DFT results

formula	system	method	remark	Arrhenius activation energy of the surface reaction starting from the adsorbed state at 250 °C [eV]	log10(k/s⁻¹) from the adsorbed state at 250 °C	log10 k$_{r}$ (reverse reaction, k$_{r}$ in s⁻¹) at 250 °C	log10 of the forward turnover frequency in s⁻¹ at 250 °C, neglecting the reverse reaction
amorphous SiO$_{2}$ with 4.1×10¹⁴ OH/cm²	reaction [C4H10O2Si]H* + RuO4 → [C4H10O2Si]ORuO2(OH)* at a full inhibitor layer of butyltrihydroxysilane (bound by Si(nBu)(OH)3 + H* → SiC4H11O2* + H2O; 2.8 per nm²), 1.45 nm² periodic slab, gas held at 10 Pa	transition-state theory on rev-vdW-DF2//r²SCAN+rVV10	not checked against measurements; one patch of a glass that a learned potential made; the slab has a lower form; with estimated vibrations	0.98	2.8	1.2	-6.3